Formula	Symmetry	Method	Bulk modulus B0 [GPa]
Sr2GeN2	Cmce	r2SCAN+rVV10	71
trigonal Ag3O	P-31m	GGA-PBE	97
hexagonal WCoP	P-62m	r²SCAN	286
PrCr2B6	Immm	GGA-PBE	230